Computed values

We ran DFT-PBE on orthorhombic La4PbSrO8 [Amm2] and found that its average distance between Pb and its 2 nearest neighbours is 2.384 angstrom.
When the (001) surface of ZnWO4 [P2/c] (7.5 Å film) is calculated with DFT-PBEsol (remark: doubtful: it includes the strain energy of another functional's geometry), the E_surf is 1.3 J/m^2.
We ran DFT-r2SCAN on monoclinic YCN(010) surface [C2/m] (7.4 Å film) and found that its IP is 2.9 eV.
We ran DFT-PBEsol on the (100) surface of GaInAlN3 [C2/m] (22.5 Å film) and found that its IP is 6.6 eV.
We ran DFT-PBE on monoclinic Fe3MnLi4As4O16 [Pm] (remark: not the ground state) and found that its maximum local spin moment is 4.110 Bohr magnetons and its mixing energy relative to LiMnAsO4 and LiFeAsO4 in the Pnma structure is 1.244 meV atom⁻¹.
We ran DFT-PBE on rhombohedral NbTaLi2O6 [R3] and found that its static ε_r is 24.
We ran PET-OMAD-S (machine-learned potential) on rhombohedral AlGaSe3 [R3c] and found that its c44 is 21.32 GPa and its highest phonon frequency at q = 0 for the cell used in the calculation is 305.6 1/cm.
We ran DFT-PBEsol on Zn substituting for In (next to 2 As and 2 Sb) in In3AsSb2 [Imm2] (16.7% Zn) and found that its theoretical E_gap (HOMO-LUMO) is 0.000 eV.
When tetragonal SnGeTe2(110) surface [P4/mmm] (12.2 Å film) is calculated with DFT (LDA) (remark: doubtful: it includes the strain energy of another functional's geometry), the E_surf is 0.3 J/m^2.
We ran DFT-r2SCAN on beta-AuTi3 and found that its density of electronic states g(E) within roughly 0.4 eV on either side of the Fermi level is 1.003 states/eV per atom.
We ran PET-OMAD-S (machine-learned potential) on hexagonal Hf2N2S [P6_3/mmc] and found that its c44 is 77.20 GPa, its ν (Hill average) is 0.310, its polycrystalline longitudinal sound velocity is 5.263 km s⁻¹, its S-wave velocity of the polycrystalline material is 2.760 km s⁻¹ and its θ_D from the mean sound velocity is 382.3 K.
When a nanosheet of monoclinic In4Se3S [C2/m] (1 layer) is calculated with PBE+D3(BJ) (remark: doubtful), the electron affinity (EA) is 4.4 eV.
We ran DFT-r2SCAN on monoclinic GeSiC(010) surface [C2/m] (3.4 Å film) (remark: doubtful: it includes the strain energy of another functional's geometry) and found that its E_surf is 1.1 J/m^2.
When a neutral Vac_Sc center (site 1 of 2) in rhombohedral AlSc3N4 [R-3m] (32-atom cell) is calculated with DFT-PBE (remark: doubtful: the moment doesn't fit the electron count, so bands are partly filled on this k-mesh), the theoretical largest E_g near the Fermi energy is 0.604 eV and the theoretical E_gap (HOMO-LUMO) is 0.000 eV.
When a C_N center (site 2 of 4) in monoclinic Mg2GeSiN4 [Pc] (1 in 16) is calculated with revTPSS (remark: doubtful: it includes the strain energy of another functional's geometry), the substitution energy E_sub is 3.4 eV.
When TiGe (orthorhombic, Pmm2) is measured, the density is 5.86 g/cm³. We ran DFT-PBE on hexagonal TiGe [P6_3/mmc] and found that its unit-cell edge length a is 4.449 angstrom, its cell parameter along the c axis is 5.064 angstrom, its density ρ is 4.610 g/cc, its average nearest-neighbor distance ⟨d_NN⟩ is 2.532 angstrom and its shortest interatomic contact is 2.532 angstrom.